Computed values

With r²SCAN+rVV10, we obtain for the reaction H2 → H* + H* (dissociative adsorption) on uncovered monoclinic WO3(001) (1.08 nm² surface cell) a d(H–O) at the TS (bond formed) of 1.11 Å, a d(H–W) at the TS (bond formed) of 1.93 Å, a transition-state interatomic distance of the H–H bond broken in the reaction of 1.12 Å and a lower bound on the magnitude of the imaginary frequency at the transition state of 261 1/cm.

Calculations on the reaction Si-H* + Al(acac)3 → Si-Al(acac)2* + Hacac (ligand exchange on a hydrogen-ended surface) on Si(100)-(2×1) with a monolayer of hydrogen (one H on every dimerized Si) (1.18 nm² supercell) with r²SCAN+rVV10 (remark: crowded by its periodic images) yield a TS bond length of the new H-O bond of 1.04 Å, a TS bond length of the new Al-Si bond of 3.21 Å, a TS bond length of the scissile Si-H bond of 2.18 Å, an interatomic Al-O distance at the TS for the shorter of two bonds that break of 1.98 Å and a transition-state Al-O bond length, longer of the two bonds broken of 3.62 Å.

Calculations on the reaction OH* + phenol → OPh* + H2O (surface group's replacement) on hydroxylated β-Ga2O3(010) with 5.8 terminal and 5.8 bridging OH/nm² (1.37 nm² surface cell) with r²SCAN+rVV10 yield a d(H–O) at the TS (bond formed) of 1.20 Å, a d(Ga–O) at the TS (bond formed) of 2.09 Å, a TS bond length of the O–H bond that is cleaved of 1.22 Å, a TS bond length of the Ga–O bond that is cleaved of 2.07 Å and a lower bound on the magnitude of the imaginary frequency at the transition state of 748 1/cm.

Calculations on the reaction OH* + EtOH → OEt* + H2O (surface group's replacement) on hydroxylated α-cristobalite SiO2(101) (single silanols, 4.9 OH/nm²) (1.63 nm² supercell) with r²SCAN+rVV10 yield a TS bond length of the new H-O bond of 1.28 Å, a TS bond length of the new Si-O bond of 1.78 Å, a TS bond length of the scissile O-H bond of 1.14 Å, a TS bond length of the scissile Si-O bond of 1.92 Å and a transition-state ν_imag (lower bound) of 893 1/cm.

Calculations on the reaction O-Ti(OiPr)3* + H2O → O-Ti(OH)(OiPr)2* + iPrOH (co-reactant's ligand exchange; following O-H* + Ti(OiPr)4 → O-Ti(OiPr)3* + iPrOH; the grafted Ti is bonded to one O and two OH of the surface) on hydroxylated Al2O3(0001) of the α phase, with 15.3 bridging OH groups per nm² (1.37 nm² supercell) with r²SCAN+rVV10 yield a TS bond length of the new H-O bond of 1.10 Å, a TS bond length of the new Ti-O bond of 2.08 Å, a TS bond length of the scissile O-H bond of 1.32 Å, a TS bond length of the scissile Ti-O bond of 2.31 Å and a transition-state ν_imag (lower bound) of 270 1/cm.

With r²SCAN+rVV10, we obtain for the reaction O-H* + Sb(OEt)3 → O-Sb(OEt)2* + EtOH (first ligand exchange) on hydroxylated monoclinic HfO2(-111), with 2.3 terminal OH and 2.3 bridging OH per nm² (1.31 nm² cell) (remark: crowded by its periodic images; other bonds change too; the saddle may be that of another motion) a d(H–O) at the TS (bond formed) of 0.97 Å, a d(Sb–O) at the TS (bond formed) of 1.95 Å, a TS bond length of the O–H bond that is cleaved of 2.50 Å, a TS bond length of the Sb–O bond that is cleaved of 2.40 Å and a lower bound on the magnitude of the imaginary frequency at the transition state of 473 1/cm.